compound; symmetry; method; remark; heat of formation [eV/atom]
MgMn6Se5Te2; R3m; PET-OMat-S (machine-learned potential); -; -0.39
MgZnSn2Sb4; I-4; r2SCAN+rVV10; -; -0.13
ordered BaHf₀.₇₅Ti₀.₂₅O₃; Amm2; SevenNet-l3i5 (machine-learned potential); -; -3.31
YAgTe₂; P-3m1; PBEsol; -; -0.90
Fe₂Pt₆CuAg; Cm; PBEsol; -; -0.09
Ag₂ZnCl₄; Ama2; SevenNet-0 (machine-learned potential); -; -0.81
CrCoFe₆; I4/mmm; PET-OMat-S (machine-learned potential); -; 0.01
Nb₂WO₈; Cm; PBEsol; -; -2.52
RuPt₃Al₄; P4/mmm; TM; -; -0.88
MnFe; P6mm; LDA; doubtful: it includes the strain energy of another functional's geometry; 0.58
W₃Ir; Pm-3n; SOGGA; -; -0.02
InGa₂Se₄; Pm; LDA; doubtful: it includes the strain energy of another functional's geometry; -0.49